Ta2Si4CGe5 [#156]
functional: revPBE
remark: doubtful: it includes the strain energy of another functional's geometry
ΔEf: 0.47 eV atom⁻¹

ZrHf2SSe5 [#156]
functional: PBE
remark: doubtful: it includes the strain energy of another functional's geometry
ΔEf: -1.37 eV atom⁻¹